First-principles data

| Compound | Space group | System | Method | Remark | Result |
|---|---|---|---|---|---|
| cubic Cu | Fm-3m, No. 225 | (111) cleavage with Al replacing Cu atoms at the fracture plane, 18.09 Al per nm² or 1 per primitive cell of the plane, neutral cell, cut between atomic planes 2.06 Å apart | RPBE on rescaled r2SCAN geometries | the same calculation in r2SCAN missed its lab check | change in the relaxed work of separation per Al atom (its segregation energy from the crystal to the new surface, negative if it embrittles) -0.11 eV; relative change in the relaxed work of separation (from the pure crystal's) -13.8 % |
| cubic CoSi2 | Fm-3m, No. 225 | (111) cleavage with Al replacing Si atoms at the fracture plane, fluorite-type structure, 2.05 Al per nm² or 1 per 4 primitive cells of the plane, neutral cell, cut between atomic planes 1.53 Å apart, with Si outermost on both sides | DFT (r2SCAN) | not checked against measurements | change in the relaxed work of separation per Al atom (its segregation energy from the crystal to the new surface, negative if it embrittles) 0.13 eV; relative change in the relaxed work of separation (from the pure crystal's) 1.3 %; relaxed work of separation (both faces together) 3.40 J/m² |